{"formula": "hydroxylated α-cristobalite SiO2(101) (single silanols, 4.9 OH/nm²)", "case": "reaction O-SiMe2Cl* + NH3 → O-SiMe2(NH2)* + HCl (co-reactant's ligand exchange; following O-H* + SiMe2Cl2 → O-SiMe2Cl* + HCl; the grafted Si is bonded to one O of the surface), simulation cell of area 1.63 nm²", "xc": "r2SCAN+rVV10", "length of the newly formed Si–N bond in the product [angstrom]": 1.74, "length of the newly formed H–O bond in the product [angstrom]": 0.99}
{"formula": "bare GaN(10-10)", "case": "reaction Si2Cl6 → SiCl3* + SiCl3* (dissociative adsorption; SiCl3 = trichlorosilyl), 0.99 nm² cell", "xc": "r2SCAN+rVV10", "length of the newly formed Si–N bond in the product [angstrom]": 1.70, "length of the newly formed Si–Ga bond in the product [angstrom]": 2.59}